First-principles data

crystal & symmetry & functional & mean atomic volume [Å3/atom] \\
\hline
WSi2N4 & R3m & r2SCAN+rVV10 & 10.3 \\
MgAl2SnAs4 & I-4 & DFT (r2SCAN) & 25.0 \\
MnOs2 & P2/m & DFT (r2SCAN) & 13.7 \\
ordered Hf0.5Ti0.5O2 & C2/c & DFT (r2SCAN) & 10.5 \\
ScMoO3 & R3c & r2SCAN+U & 11.9 \\
Fe2Ga3 & P-3m1 & DFT (r2SCAN) & 14.7 \\
NdThCN & P4/nmm & DFT (r2SCAN) & 18.2 \\
La2YThN4 & P2/c & DFT (r2SCAN) & 17.2 \\
Ni4Al3Si & P-3m1 & DFT (r2SCAN) & 12.3 \\
Ce3SbN & P63/mmc & DFT (r2SCAN) & 24.1 \\
CrFe2Pd4 & C2/m & DFT (r2SCAN) & 14.2 \\
LiSiB6 & Cmce & r2SCAN+rVV10 & 8.8 \\